First-principles data

compound; space group; case; method; volume [Å³ per atom]
ordered W0.5Mo0.5SSe; P-6m2; -; GFN1-xTB (tight binding); 18.2
ZrTaNbSi6; P2; -; PET-OMAD-S (machine-learned potential); 14.9
InGa4AlSb6; R3; -; PET-OMat-S+D3(BJ) (machine-learned potential); 29.9
GeTiO4; P-42_1m; -; PET-OMat-S (machine-learned potential); 10.2
GaBAsSb; P3m1; -; PET-OMAD-S (machine-learned potential); 19.6
Nb5MoC3P3; P3m1; -; PBE; 13.5
Al5InN6; P4/mmm; -; r²SCAN; 9.1
MnFe3Ni12; P4/mmm; biaxial ε∥ = -1.6%, (001) plane; SevenNet-0 (machine-learned potential); 11.0
HgB2TiO6; R-3; -; MACE-MPA-0 (machine-learned potential); 10.9
HfTi3O8; R-3m; -; PBEsol; 9.5
AcH2; Fm-3m; uniaxial [111] strain of -0.75%; PBEsol; 16.5
ordered In0.6Ga0.4Sb; R3m; biaxial ε∥ = -2%, (0001) plane; PBEsol; 31.3